Calculated properties

HfO₂ with the monoclinic P21/c structure, Sm acceptors on 6.25% of the cation sublattice, O-site vacancies (1.56%) providing charge compensation, zero pressure, one Hf₃₀Sm₂O₆₃ SQS; DFT-PBEsol (remark: not checked against measurements); energy difference from the polar Pca2_1 phase, E − E(Pca2_1) -44.4 meV per formula unit
surface of dried amorphous SiO₂, with exposed Si atoms under strain and 1.4 free OH per square nanometre, surface Si atom (bonded to 3 O, and to N of the adsorbate; 1.4 Å below the adsorbate-free surface's top heavy atom) beside reacted SiH(NMe2)3 (split into C4H13N2Si (on O) and C2H6N (on Si)), adsorbed at a surface density of 0.69 × 10¹⁴ per cm²; PBEsol ΔSCF on r²SCAN+rVV10 geometries (remark: its lab check passed, but had no case like this; one small patch, and a learned potential made the glass; the surface is metastable, as it has a lower form; other products may be lower); Si 2p3/2 binding energy (referenced to the vacuum level of the adsorbate-free surface, calibrated to one measured line) 108.13 eV; Si 2p3/2 binding energy shift relative to the substrate peak -0.44 eV
SiH₃N(CH₃)₂ on Mo(110); r²SCAN+rVV10//rev-vdW-DF2 (remark: the same calculation in rev-vdW-DF2 missed its lab check on binding energies; some starts fell apart, so it may be short-lived); ΔG_ads (harmonic approximation, 200 °C, 10 Pa) -1.92 eV; ΔG_ads (harmonic approximation, 300 °C, 10 Pa) -1.62 eV; ΔG_ads (harmonic approximation, 400 °C, 10 Pa) -1.32 eV
beta-Si₃N₄, Ti(Si), minimum-energy configuration at every charge state; DFT-HSE06 (remark: the supercell may bias an open shell's anisotropy; a charge isn't stable at this strain; not checked against measurements); E_form(ε_biax = -2%) − E_form(ε_biax = 0), (001) plane, q = -2, EF = EV 400 meV